At the transition-state theory on r²SCAN+rVV10 level, the reaction [C6H4N3]* + Ru(tmm)(CO)3 → [C6H4N3]Ru(tmm)(CO)2* + CO (Ru(tmm)(CO)3 = tricarbonyl(trimethylenemethane)ruthenium) at a full inhibitor layer of benzotriazole (bound by benzotriazole → C6H4N3* + ½ H2; 4.7 per nm²), less one molecule per cell, on clean (111) facet of Cu (1.48 nm² cell, gas at 10 Pa) (remark: not checked against measurements; with estimated vibrations) shows a log10 of the prefactor of the reaction from the adsorbed state in s⁻¹ (250 °C) of 12.6, a log10 of the rate constant of the reaction from the adsorbed state in s⁻¹ (250 °C) of -6.0 and a log10 of the prefactor of desorption of the gaseous product in s⁻¹ (250 °C) of 14.5.
According to transition-state theory on r²SCAN+rVV10, the reaction Hf(OtBu)4 → C16H35HfO4* + H* (by C-H scission, with the H going to the surface's N; Hf(OtBu)4 = tetrakis(tert-butoxo)hafnium) on clean TiN(100) (1.78 nm² cell, gas at 10 Pa) (remark: this method missed its lab check on sticking probabilities) has a log10 of the prefactor of the reaction from the adsorbed state in s⁻¹ (250 °C) of 12.5 and a log10 of the rate constant of the reaction from the adsorbed state in s⁻¹ (250 °C) of 1.0.
According to transition-state theory on r²SCAN+rVV10, the reaction [C2F3O2]* + HfCl4 → Cl* + [C2F3O2]HfCl3* at a full inhibitor layer of CF3COOH (bound by CF3COOH → C2O2F3* + ½ H2; 6.3 per nm²), less one molecule per cell, on clean (0001) facet of Ru (1.57 nm² cell, gas at 10 Pa) (remark: not checked against measurements; from a constrained structure, not a true saddle; the top may be a constrained point on the way into the layer; with estimated vibrations) has a log10 of the prefactor of the reaction from the adsorbed state in s⁻¹ (250 °C) of 12.0 and a log10 of the rate constant of the reaction from the adsorbed state in s⁻¹ (250 °C) of 0.7.
According to transition-state theory on r²SCAN+rVV10, the reaction Ru(PhEt)* + H2 → RuH(PhEt·H)* on amorphous MoO3 with 4.1 OH per nm² (a model of molybdenum's native oxide), carrying the product of Ru(PhEt)(Et-chd) → Ru(PhEt)* + Et-chd (1.46 nm² cell, gas at 10 Pa) (remark: not checked against measurements; a lower path may exist; a structure isn't fully relaxed; an approximate top, which may be no true saddle; includes a rearrangement of the surface; its electronic state is in doubt; one patch of a glass that a learned potential made; the precursor's own reaction is doubtful; with estimated vibrations) has a log10 of the prefactor of the reaction from the adsorbed state in s⁻¹ (250 °C) of 15.0 and a log10 of the rate constant of the reaction from the adsorbed state in s⁻¹ (250 °C) of 3.1.
According to transition-state theory on r²SCAN+rVV10, the reaction [C5H14NSi]* + Si2Cl6 → Cl* + [C5H14NSi]Si(SiCl3)Cl2* at a full inhibitor layer of (dimethylamino)trimethylsilane (bound by SiMe3(NMe2) → SiC5H14N* + ½ H2; 2.0 per nm²) on bare W(110) (1.48 nm² cell, gas at 10 Pa) (remark: not checked against measurements; an unconfirmed saddle; with estimated vibrations) has a log10 of the prefactor of the reaction from the adsorbed state in s⁻¹ (400 °C) of 12.4.
According to transition-state theory on r²SCAN+rVV10, the reaction O-[C3H9Si]* + TiI4 → O-TiI3* + [C3H9Si]I at a full inhibitor layer of (dimethylamino)trimethylsilane (bound by SiMe3(NMe2) + H* → SiC3H9* + C2H7N; 2.8 per nm²), less one molecule per cell, on amorphous SiO₂ surface bearing 4.1 OH groups per nm² (1.45 nm² cell, gas at 10 Pa) (remark: not checked against measurements; one patch of a glass that a learned potential made; the slab has a lower form; with estimated vibrations) has a log10 of the prefactor of the reaction from the adsorbed state in s⁻¹ (400 °C) of 12.9 and a log10 of the rate constant of the reaction from the adsorbed state in s⁻¹ (400 °C) of -2.8.
At the transition-state theory on r²SCAN+rVV10 level, the reaction N-H* + Ru(PhEt)(Et-chd) → N-Ru(Et-chd)(PhEt·H)* (Ru(PhEt)(Et-chd) = (1-ethyl-1,4-cyclohexadiene)(ethylbenzene)ruthenium) on amorphous Si2N2O with 1.7 NH2, 3.4 OH and 3.4 NH per nm² (1.18 nm² cell, gas at 10 Pa) (remark: this method missed its lab check on sticking probabilities; a lower path may exist; crowded by its periodic images; its edge-sharing tetrahedra may be unusually reactive; one patch of a glass that a learned potential made; the slab has a lower form; with estimated vibrations) shows a log10 of the prefactor of the reaction from the adsorbed state in s⁻¹ (250 °C) of 12.1 and a log10 of the rate constant of the reaction from the adsorbed state in s⁻¹ (250 °C) of -6.8.
According to transition-state theory on r²SCAN+rVV10, the reaction RuCpEt(CO)2 → Ru(C5H5)(CO)2* + Et* (RuCpEt(CO)2 = dicarbonyl(cyclopentadienyl)(ethyl)ruthenium) on clean (0001) facet of Co (0.84 nm² cell, gas at 10 Pa) (remark: this method missed its lab check on sticking probabilities; a lower path may exist; a structure isn't fully relaxed; with estimated vibrations) has a log10 of the prefactor of the reaction from the adsorbed state in s⁻¹ (250 °C) of 13.3 and a log10 of the rate constant of the reaction from the adsorbed state in s⁻¹ (250 °C) of 6.1.